Computed values

Ge, substitutional Si (SiGe), 1 in every 32 substituted / PBEsol / density of states within about 0.4 eV of the Fermi energy: 0.036 states/eV per atom
rock-salt YSe (Fm-3m) / PBE / density of states within about 0.4 eV of the Fermi energy: 0.502 states/eV per atom
monoclinic TiAu$_4$ intermetallic (C2/m) / AM05 (remark: doubtful) / density of states within about 0.4 eV of the Fermi energy: 0.481 states/eV per atom
Ta3NbS8 (Cm) / LDA (remark: doubtful) / density of states within about 0.4 eV of the Fermi energy: 0.637 states/eV per atom
monoclinic Sn$_2$Si$_4$C$_5$Ge (Pm) / revTPSS / density of states within about 0.4 eV of the Fermi energy: 0.087 states/eV per atom
PbSi5Ge6 (P3m1), Bi substituting for Si (site 3 of 5), 6.67% Bi / r2SCAN / density of states within about 0.4 eV of the Fermi energy: 0.144 states/eV per atom
orthorhombic tantalum tungsten molybdenum phosphide TaWMoP$_3$ (Amm2), C dopant on a P site (CP) (next to 4 Mo and 2 W), doped with 16.7% carbon / WC / density of states within about 0.4 eV of the Fermi energy: 0.383 states/eV per atom
Zr3O (R-3c), N substituting for O, 1 in 8 / PBEsol / density of states within about 0.4 eV of the Fermi energy: 0.625 states/eV per atom
monoclinic SbOBr$_3$ (C2/m), neutral vacancy on the Br sublattice (VBr) (site 2 of 3), 30-atom supercell / rVV10 / density of states within about 0.4 eV of the Fermi energy: 0.602 states/eV per atom
trigonal PbSiGe$_2$ (P3m1), neutral vacancy on the Pb sublattice (VPb) (next to 3 Ge and 1 Si), 32-atom supercell / PBE (remark: doubtful) / density of states within about 0.4 eV of the Fermi energy: 0.264 states/eV per atom
hexagonal yttrium silicide YSi$_2$ (P6/mmm), neutral vacancy on the Y sublattice (VY), 24-atom supercell / PBEsol / density of states within about 0.4 eV of the Fermi energy: 0.515 states/eV per atom
tetragonal TiWRh$_2$ intermetallic (P4/mmm), Mo dopant on a W site (MoW), doped with 25% molybdenum / revPBE / density of states within about 0.4 eV of the Fermi energy: 0.920 states/eV per atom
cubic Co$_3$Cu intermetallic (Pm$\bar{3}$m) / RPBE / density of states within about 0.4 eV of the Fermi energy: 1.144 states/eV per atom / spin polarization around the Fermi energy: -73.57 % / maximum spin magnetic moment on a single atom: 1.756 Bohr magnetons / alloy formation energy referenced to the Fm$\bar{3}$m phases of cobalt and copper: 108.0 meV/atom
Nb3Ir (Pm-3n) / r2SCAN / density of states within about 0.4 eV of the Fermi energy: 0.664 states/eV per atom
A15 V$_3$Ge, As dopant on a Ge site (As$_{\mathrm{Ge}}$), doped with 25% arsenic / PBE (remark: doubtful) / density of states within about 0.4 eV of the Fermi energy: 1.022 states/eV per atom
monoclinic CuAl$_3$ intermetallic (C2/m), Ga dopant on an Al site (GaAl) (next to 8 Al and 4 Cu), doped with 3.33% gallium / PBEsol / density of states within about 0.4 eV of the Fermi energy: 0.349 states/eV per atom